Calculated properties

LAK on r2SCAN geometries gives an O atom (bonded to 1 In, 1 Ga and 1 Zn; to 2 In, 1 Ga and 1 Zn without the defect; 2.74 Å from the defect) at an O vacancy holding one H (charge +1; as H on metal; the missing O was bonded to 1 In, 2 Ga and 1 Zn; nearest metals Ga at 2.0 Å, Ga at 2.0 Å, Zn at 2.1 Å, In at 2.4 Å and Zn at 3.7 Å) in amorphous InGaZnO4 of low density (5.24 g/cm³) (remark: such values missed their lab check; a learned potential made the glass; the structure isn't a minimum in HSE06) a ¹⁷O quadrupolar coupling constant C_Q of 4.24 MHz.